BeZnHgTe3 in Cc was studied in HSE06, where its average Hg-site bond length (4 nearest neighbors) equals 2.821 Å.
Within r2SCAN, monoclinic HgZn2SSe2 in Cm is found to have an average Hg-site bond length (4 nearest neighbors) of 2.636 Å.
MgHg3SeSTe2 in Pm was studied in r2SCAN, where its average Hg-site bond length (4 nearest neighbors) equals 2.737 Å.
Within r²SCAN+rVV10, Hg2Ga2S3Se in Cm is found to have an average Hg-site bond length (4 nearest neighbors) of 2.588 Å.